[r²SCAN molecular dynamics] fluorinated rutile GeO2(110), with 5.6 terminal F and 5.6 bridging F per nm², recoil ejection of GeF from the surface, E_kick = 18.0 eV away from the surface along its normal, on GeF as a whole incl. bridging ligands, single run, 4 Ge-O, 1 Ge-F and 1 F-Ge anchoring bonds, Ge 1.96 Å below the topmost atom, 1.07 nm² cell, 0 K, fragment tracked as kicked atoms with attached ligands, dissociated ones removed: perpendicular kinetic energy of the ejecting fragment, t = 8.77 fs = 15.29 eV, perpendicular kinetic energy of the ejecting fragment, t = 18.69 fs = 11.18 eV, perpendicular kinetic energy of the ejecting fragment, t = 30.06 fs = 8.32 eV, perpendicular kinetic energy of the ejecting fragment, t = 42.26 fs = 6.00 eV, perpendicular kinetic energy of the ejecting fragment, t = 57.77 fs = 3.95 eV, perpendicular kinetic energy of the ejecting fragment, t = 79.45 fs = 2.14 eV
[LAK on r²SCAN geometries] Be-substituted GaSb (F-43m, 3.12% Be occupancy on the Ga site, 5.5×10²⁰ cm⁻³), periodic doping, neutral charge state, lattice vectors held at pristine r2SCAN+rVV10 values, SOC off (remark: the same calculation in HSE06 missed its lab check): calculated doped-minus-undoped band gap difference using the host-like band edges = 0.025 eV